DFT results

Formula, Symmetry, System, Functional, Remark, Net spin moment of the cell [μB], Largest spin moment on one atom [μB]
BiFeO3, No. 148, "Zn_Bi, 1 in every 8 substituted", vdW-DF-cx, -, 1, 3.823
Cd2MgO4Zn, No. 8, "N_O (site 6 of 8), 12.5% N doping", GGA-PBEsol, -, 1, 0.585
AsBaHMg, No. 129, "V_H (q = 0), 32-atom supercell", r²SCAN, -, 1, 0.029
wolframite-type MoNiO4, No. 13, "Ir_Mo, 1 in every 4 substituted", SCAN+rVV10, not the ground state, 7, 1.585
MgGe2O5, C2/c, "Sb substituting for Ge (4-fold site), 1 in 8", PBEsol+D3(BJ), -, 0.926, 0.260
CoCrMgS4, No. 74, "V_Co (q = 0), 28-atom supercell", r²SCAN, -, 9, 2.509
wurtzite SeZn, -, "Fe_Zn, 25% Fe doping", HSE, -, 3.998, 3.561
MgO3V, No. 63, "Al_V, 1 in every 8 substituted", r²SCAN, -, 6, 0.760